Simulation summary

La2RhPtGa6 (Amm2)
functional: DFT-PBEsol
average nearest-neighbor distance around Rh (CN = 5): 2.449 Å